Simulation summary

Calculations on Bi2Si3O9 (P63/m) with r2SCAN+rVV10 yield a maximum acousto-optic figure of merit M_2 for longitudinal waves of 4.24 10⁻¹⁵ s³/kg, a largest Brillouin scattering figure of merit n⁷p²/ρv of 149.6 10⁻⁹ m² s/kg, an orientation-averaged dn/dp of 8.79 10⁻³ per GPa and a max. stress optical coefficient (SOC) of 3.20 per TPa.

Calculations on CuCdAlS3 (Cm) with HSE06 yield a calculated band gap of 1.93 eV.

With r2SCAN+rVV10, we obtain for orthorhombic AgMg2InSe4 (Pmn21) a total magnetic moment per atom of 0.00 μB/atom.

Calculations on Ta3Si4 (I4/mmm) with r²SCAN yield a total magnetic moment per atom of 0.00 μB/atom.

Calculations on monoclinic ordered ZnTe0.5S0.5 (Cm) with r²SCAN yield a volumetric mass density of 5.08 g/cc, an E_hull (compound itself excluded from the hull) of 50 meV/atom and an atomisation energy per atom of 2.77 eV per atom.

With Boltzmann equation in r2SCAN+rVV10, we obtain for cubic MgPdTe (F-43m) an off-diagonal fraction κ_OD/κ_L at room temperature (BTE, r2SCAN) of 1.70 % and a mode-averaged phonon linewidth normalized by frequency at room temperature in r2SCAN with van der Waals corrections of 1.9 %.

With r²SCAN, we obtain for a (103) slab of tetragonal CuHgAuSiS4 (I-4) a surface energy σ of 0.24 J/m2.

With TASK, we obtain for Cd2Si2As3P (C2) a calculated TASK lowest direct band gap minus fundamental band gap of 0.00 eV.

Calculations on triclinic CuHgMn2O6 (P-1) with HSE06, on the structure from r2SCAN+U, of the electrons alone, at long wavelengths yield a refractive index n of 2.612 and a birefringence of 0.134.

With AMSET without the carriers' screening of phonons (r2SCAN's bands fitted to HSE06's, with spin-orbit coupling), we obtain for LiCuIn2Te4 (I-4) a p-type carrier mobility at 900 K computed with AMSET of 23 cm² V⁻¹ s⁻¹, a maximum p-type power factor at 900 K from AMSET of 18.8 μW/(cm K²), a p-type Seebeck coefficient S (10¹⁹ cm⁻³, 900 K, AMSET) of 430 uV/K, a p-type zT_max at 900 K for an assumed κ_lat of 1.00, a second-best-axis μ_p at 900 K computed with AMSET of 22 cm² V⁻¹ s⁻¹ and a polar optical phonon scattering rate of holes in the pure crystal at 900 K of 114.3 per ps.

With r²SCAN, we obtain for Cu2CdGeTe2S2 (C2) a compression modulus of 62 GPa.

Calculations on ZB indium(III) phosphide with r²SCAN yield a λ (r2SCAN, 0.05 holes/atom) of 0.173, a r2SCAN ω_ln for hole doping of 0.05 per atom of 15.6 meV, a r2SCAN superconducting transition temperature from anisotropic theory with 0.05 holes per atom of 0.0 K and a r2SCAN-calculated critical temperature for superconductivity at a hole doping level of 0.05 per atom of 0.0 K.

With HSE06, we obtain for orthorhombic ordered Mg0.75Zn0.25O (Pmn21) a calculated direct band gap of 4.55 eV.

Calculations on hexagonal YAgO2 (P63/mmc) (temperature: 300, mass of: Ag, mass: 197.0) with Boltzmann equation in r2SCAN, with Ag's mass set to 197 yield an orientation-averaged phonon thermal conductivity at room temperature from the Boltzmann transport equation using r²SCAN and a modified mass for one element of 16.27 W/(m·K), a lattice thermal conductivity along the most conductive direction at room temperature (BTE, r2SCAN, atomic mass of one element changed) of 22.08 W/(m·K), a lowest directional κ_L at room temperature (r2SCAN, phonon BTE, mass of one element altered) of 13.36 W/(m·K), a ratio of maximum to minimum directional lattice thermal conductivity at room temperature from the Boltzmann transport equation with r2SCAN and an altered atomic mass for one element of 1.65, a mean phonon thermal conductivity of the isotopically pure crystal at room temperature from the Boltzmann transport equation in r2SCAN, with the mass of one element altered of 16.46 W/(m·K) and a r²SCAN BTE mode-averaged phonon linewidth normalized by frequency at room temperature with mass substitution on one element of 1.54 %.

With ensemble Monte Carlo (on r2SCAN's valleys corrected by HSE06), we obtain for AgZnGaTe3 (Cm) a v_drift (electrons, F = 20 kV/cm) of 1.065 10⁷ cm/s.

With PBEsol, we obtain for hexagonal LuBeGe (P-6m2) a ρ_el-ph (T = 300 K, lowest-resistivity direction) of 13.48 μΩ·cm, an electrical resistivity anisotropy ratio (max/min) of 1.30, a resistivity due to phonon scattering at 77 K, calculated with Ziman's formula of 1.75 μΩ·cm, a phonon-limited TCR at room temperature of 0.395 % per K, a Drude relaxation time at room temperature of 13.6 fs and a ħω_p (PBEsol) of 4.96 eV.